tetragonal Ag2MgGeO4 [I-4, #82], valence-band holes by HSE06 + SOC → Seebeck coefficient at 600 K (doping 1e+18 per cm³) 814 μV/K, Seebeck coefficient at 600 K (doping 1e+19 per cm³) 616 μV/K, Seebeck coefficient at 600 K (doping 1e+20 per cm³) 418 μV/K, Seebeck coefficient at 600 K (doping 1e+21 per cm³) 218 μV/K
vacancy-ordered double perovskite Rb2TeBr6, conduction electrons by HSE06 + SOC → Seebeck coefficient at 600 K (doping 1e+18 per cm³) -587 μV/K, Seebeck coefficient at 600 K (doping 1e+19 per cm³) -390 μV/K, Seebeck coefficient at 600 K (doping 1e+20 per cm³) -201 μV/K, Seebeck coefficient at 600 K (doping 1e+21 per cm³) -58 μV/K
KY(BH4)4 [Cmcm], electrons by r2SCAN + SOC → Seebeck coefficient at 600 K (doping 1e+18 per cm³) -691 μV/K, Seebeck coefficient at 600 K (doping 1e+19 per cm³) -493 μV/K, Seebeck coefficient at 600 K (doping 1e+20 per cm³) -296 μV/K, Seebeck coefficient at 600 K (doping 1e+21 per cm³) -111 μV/K
monoclinic Ga2Si2O7 [P21/c, #14], conduction electrons by r2SCAN + SOC → Seebeck coefficient at 600 K (doping 1e+18 per cm³) -468 μV/K, Seebeck coefficient at 600 K (doping 1e+19 per cm³) -273 μV/K, Seebeck coefficient at 600 K (doping 1e+20 per cm³) -106 μV/K